crystal	symmetry	method	maximum local magnetic moment [Bohr magnetons]	Js [T]	spin polarization ratio at the Fermi energy (absolute value) [%]	magnetic energy difference ΔE = E_other − EFM (lowest-energy other order) [meV per magnetic atom]
ScCoC	P4_2/mmc	r2SCAN	1.24	0.00	0.00	-46